[DFT-r2SCAN] orthorhombic Ta3VRh2 in Fmm2, #42: D_calc = 13.53 g/cm3, average nearest-neighbor distance ⟨dNN⟩ = 2.633 Å, a = 5.151 Å, b = 8.682 Å, lattice constant c = 8.777 Å, average Rh-site bond length (10 nearest neighbors) = 2.647 Å
[DFT-r2SCAN] AgSbTe in Pnma: D_calc = 5.945 g/cm3, average nearest-neighbor distance ⟨dNN⟩ = 2.764 Å, a = 13.38 Å, b = 4.590 Å, lattice constant c = 6.498 Å, average Te-site bond length (4 nearest neighbors) = 2.777 Å
[r2SCAN+D3(BJ)] InB3N4 in Imm2: D_calc = 3.716 g/cm3, average nearest-neighbor distance ⟨dNN⟩ = 1.521 Å, a = 2.681 Å, b = 13.28 Å, lattice constant c = 5.102 Å, average In-site bond length (3 nearest neighbors) = 1.878 Å
[DFT-r2SCAN] hexagonal HfBi in P6_3/mmc, #194: D_calc = 12.35 g/cm3, average nearest-neighbor distance ⟨dNN⟩ = 2.952 Å, a = 4.232 Å, lattice constant c = 13.43 Å, average Bi-site bond length (6 nearest neighbors) = 2.965 Å
[r2SCAN+D3(BJ)] monoclinic C7H5As in Pc, #7: D_calc = 1.703 g/cm3, average nearest-neighbor distance ⟨dNN⟩ = 1.173 Å, a = 3.943 Å, b = 5.674 Å, lattice constant c = 14.35 Å, lattice angle β of the conventional cell = 94.83 degrees
[DFT-r2SCAN] tetragonal La4Hf2O in I4/mmm, #139: D_calc = 7.450 g/cm3, average nearest-neighbor distance ⟨dNN⟩ = 2.746 Å, a = 4.979 Å, lattice constant c = 16.70 Å, average Hf-site bond length (9 nearest neighbors) = 3.459 Å
[DFT-PBEsol] rhombohedral NbMoCo10 in R-3, #148: D_calc = 9.686 g/cm3, average nearest-neighbor distance ⟨dNN⟩ = 2.442 Å, a = 4.354 Å, lattice constant c = 24.38 Å, average Nb-site bond length (12 nearest neighbors) = 2.526 Å
[DFT-PBEsol] tetragonal Fe2InSi in P4/mmm, #123, antiferromagnetic order between adjacent (110) planes: D_calc = 8.462 g/cm3, average nearest-neighbor distance ⟨dNN⟩ = 2.460 Å
[DFT-r2SCAN] orthorhombic Sn3Pb3C4Ge2 in Pmm2, #25: D_calc = 7.624 g/cm3, average nearest-neighbor distance ⟨dNN⟩ = 2.357 Å, a = 3.849 Å, b = 3.937 Å, lattice constant c = 16.83 Å, average first-shell bond length around the Pb site = 2.345 Å
[DFT-PBEsol] cubic Ti3SiO in Pm-3m, #221: D_calc = 4.787 g/cm3, average nearest-neighbor distance ⟨dNN⟩ = 2.178 Å, a = 4.023 Å, average Si-site bond length (12 nearest neighbors) = 2.845 Å
[DFT-r2SCAN] trigonal Ta4V6GaSi in P-3m1, #164: D_calc = 10.57 g/cm3, average nearest-neighbor distance ⟨dNN⟩ = 2.583 Å, a = 4.917 Å, lattice constant c = 8.459 Å, average Ga-site bond length (12 nearest neighbors) = 2.741 Å
[DFT-PBEsol] triclinic Au2CuSbO4 in P1, #1: D_calc = 9.098 g/cm3, average nearest-neighbor distance ⟨dNN⟩ = 1.966 Å, a = 4.495 Å, b = 5.643 Å, average Sb-site bond length (4 nearest neighbors) = 1.982 Å
[DFT-PBEsol] hexagonal RbCuSe in P6_3/mmc, #194: D_calc = 4.963 g/cm3, average nearest-neighbor distance ⟨dNN⟩ = 2.765 Å, a = 4.146 Å, lattice constant c = 10.25 Å, average Rb-site bond length (12 nearest neighbors) = 3.506 Å
[DFT-PBEsol] orthorhombic GaScO3 in Cmcm, #63: D_calc = 5.583 g/cm3, average nearest-neighbor distance ⟨dNN⟩ = 2.003 Å, a = 2.936 Å, b = 9.516 Å, lattice constant c = 6.927 Å, average Sc-site bond length (6 nearest neighbors) = 2.191 Å
[DFT-r2SCAN] Sc3Cu in Pm-3m: D_calc = 4.033 g/cm3, average nearest-neighbor distance ⟨dNN⟩ = 3.068 Å, a = 4.339 Å, average Sc-site bond length (12 nearest neighbors) = 3.068 Å
[r2SCAN+rVV10] trigonal NiSb4Te7 in P-3m1, #164: D_calc = 6.648 g/cm3, average nearest-neighbor distance ⟨dNN⟩ = 2.932 Å, a = 4.169 Å, lattice constant c = 23.87 Å, average Ni-site bond length (6 nearest neighbors) = 2.731 Å
[DFT-r2SCAN] tetragonal WNbO4 in I4_1md, #109: D_calc = 8.208 g/cm3, average nearest-neighbor distance ⟨dNN⟩ = 1.997 Å, a = 6.942 Å, lattice constant c = 5.722 Å, average Nb-site bond length (6 nearest neighbors) = 2.071 Å
[DFT-PBEsol] BaPbUCoO6 in P4/nmm: D_calc = 8.526 g/cm3, average nearest-neighbor distance ⟨dNN⟩ = 2.173 Å, a = 5.871 Å, lattice constant c = 8.333 Å
[DFT-r2SCAN] SrMgGe4 in P6/mmm: D_calc = 5.053 g/cm3, average nearest-neighbor distance ⟨dNN⟩ = 2.815 Å, a = 4.745 Å, lattice constant c = 6.783 Å, average first-shell bond length around the Ge site = 2.804 Å
[DFT-r2SCAN] cubic Sc2Ru6C in Fm-3m, #225: D_calc = 9.346 g/cm3, average nearest-neighbor distance ⟨dNN⟩ = 2.232 Å, a = 7.955 Å, average Sc-site bond length (12 nearest neighbors) = 2.814 Å
[DFT-r2SCAN] BaZn2Si in P63/mmc: D_calc = 5.227 g/cm3, a = 4.316 Å, lattice constant c = 11.66 Å
[DFT-r2SCAN] monoclinic CoSnTe in P2_1/c, #14: D_calc = 8.239 g/cm3, average nearest-neighbor distance ⟨dNN⟩ = 2.539 Å, a = 6.546 Å, b = 6.418 Å, lattice constant c = 6.608 Å, lattice angle β of the conventional cell = 117.6 degrees
[r2SCAN+rVV10] hexagonal WTa3S8 in P-6m2, #187: D_calc = 7.053 g/cm3, average nearest-neighbor distance ⟨dNN⟩ = 2.454 Å, a = 3.288 Å, lattice constant c = 24.72 Å, average S-site bond length (3 nearest neighbors) = 2.455 Å
[DFT-r2SCAN] tetragonal ordered PtTe0.5Se0.5 in P4/mmm, #123: D_calc = 12.49 g/cm3, average nearest-neighbor distance ⟨dNN⟩ = 2.696 Å, a = 3.837 Å, lattice constant c = 5.391 Å, average Te-site bond length (6 nearest neighbors) = 2.707 Å
[DFT-PBEsol] Au2Cu7Sn3 in P3m1: D_calc = 10.41 g/cm3, average nearest-neighbor distance ⟨dNN⟩ = 2.536 Å, a = 4.170 Å, lattice constant c = 12.66 Å, average Au-site bond length (14 nearest neighbors) = 3.039 Å
[DFT-r2SCAN] orthorhombic HfRh5 in Cmmm, #65: D_calc = 13.10 g/cm3, average nearest-neighbor distance ⟨dNN⟩ = 2.706 Å, a = 3.866 Å, b = 11.74 Å, lattice constant c = 3.870 Å, average Hf-site bond length (12 nearest neighbors) = 2.761 Å
[DFT-PBEsol] rhombohedral KAg2AsCl6 in R-3, #148: D_calc = 3.225 g/cm3, average nearest-neighbor distance ⟨dNN⟩ = 2.593 Å, a = 6.671 Å, lattice constant c = 21.74 Å, average As-site bond length (6 nearest neighbors) = 2.501 Å
[DFT-r2SCAN] rhombohedral Ni2ZrSnO6 in R3, #146, antiferromagnetic order between adjacent (0001) planes: D_calc = 6.304 g/cm3, average nearest-neighbor distance ⟨dNN⟩ = 2.041 Å
[DFT-r2SCAN] Ag3CuCl8 in R-3m: D_calc = 4.359 g/cm3, average nearest-neighbor distance ⟨dNN⟩ = 2.434 Å, a = 8.897 Å, lattice constant c = 11.18 Å, average first-shell bond length around the Cl site = 2.483 Å
[DFT-r2SCAN] Zr7Rh6 in R-3m: D_calc = 8.892 g/cm3, average nearest-neighbor distance ⟨dNN⟩ = 2.734 Å, a = 5.489 Å, lattice constant c = 26.97 Å, average first-shell bond length around the Zr site = 3.072 Å
[DFT-HSE06] orthorhombic ordered Cd0.25Mg0.75O in Pmm2, #25: D_calc = 4.024 g/cm3, average nearest-neighbor distance ⟨dNN⟩ = 1.998 Å, a = 3.298 Å, b = 6.669 Å, lattice constant c = 4.676 Å, average O-site bond length (4 nearest neighbors) = 2.034 Å
[r2SCAN+D3(BJ)] orthorhombic CI4 in Fdd2, #43: D_calc = 4.426 g/cm3, average nearest-neighbor distance ⟨dNN⟩ = 2.174 Å, a = 12.21 Å, b = 20.95 Å, lattice constant c = 6.098 Å, average first-shell bond length around the I site = 2.175 Å [observed: CI4 (cubic): density 4.34 g/cm³ (293 K)]